Simulation summary

formula, symmetry, system, theory, N(E) within ~0.4 eV of E_F [states/eV per atom]
Ti2ZrHfSi4, Pm, "In substitutional on Si (site 3 of 4), dopant: In, 25%", PBE, 0.513